Compound  Case  Method  Remark  Result
(111)-oriented germanium in which every top surface atom carries one H atom  etch step (*Ge)SiH2Cl + HCl(g) → *GeH + SiH2Cl2(g) (HCl breaking the last Si-Ge back bond), in-plane cell area of 1.25 nm²  transition-state theory on rev-vdW-DF2//r2SCAN+rVV10  r2SCAN+rVV10 missed its lab check on barriers  log10 of the forward rate per vacant site (s⁻¹) from the gas at a reactant partial pressure of 1 Torr and 25 °C -16.3; log10 of the forward rate per vacant site (s⁻¹) from the gas at a reactant partial pressure of 1 Torr and 250 °C -8.2; log10 of the forward rate per vacant site (s⁻¹) from the gas at a reactant partial pressure of 1 Torr and 600 °C -3.8; log10 of the rate constant in s⁻¹ for reaction from the adsorbed state at 25 °C -10.4; log10 of the rate constant in s⁻¹ for reaction from the adsorbed state at 250 °C -1.1
SiO2(101) surface in the α-cristobalite phase with a silanol number of 4.9 OH/nm² (single silanols)  etch step (*NH)2(*O)SiF + H(g) → (*NH)2SiHF + *O• (H• breaking the Si-O back bond, from the Si side; NH in place of two of the site's O neighbours), in-plane cell area of 1.63 nm²  transition-state theory on HSE06-D3(BJ)//r2SCAN+rVV10  this method missed its lab check on barriers; a lower path may exist; semilocal DFT tends to lower or remove radicals' barriers; the saddle may be that of another motion  log10 of the forward rate per vacant site (s⁻¹) from the gas at a reactant partial pressure of 1 Torr and 25 °C -34.5; log10 of the forward rate per vacant site (s⁻¹) from the gas at a reactant partial pressure of 1 Torr and 250 °C -17.5; log10 of the forward rate per vacant site (s⁻¹) from the gas at a reactant partial pressure of 1 Torr and 600 °C -8.6